DFT results

Within r²SCAN on r²SCAN+rVV10 geometries, a surface Ga atom (bonded to 4 O; 1.6 Å below the surface's top heavy atom; one of 4 alike) of hydroxylated β-Ga2O3(010), with 5.8 terminal OH and 5.8 bridging OH per nm² is found to have a ground-state QTAIM charge of Ga of 1.89 e, a Q_Bader of Ga (final state, incl. core-hole charge) of 2.30 e and a difference between the highest and lowest initial-state Ga 2p3/2 shifts of like atoms of 0.05 eV.